DFT results

When the (010) face of orthorhombic H2SiCO (Cmc21) is calculated with r2SCAN+rVV10, the IP is 5.39 eV. We ran r2SCAN+rVV10 on orthorhombic Ag1 Al1 Se1 Te1 (I212121) and found that its cell volume per atom is 27.2 A^3/atom.